DFT results

DFT-LDA run on HgGeSb2 [I-42d], (110) surface, 4.5 Å film finished: ionization energy = 4.83 eV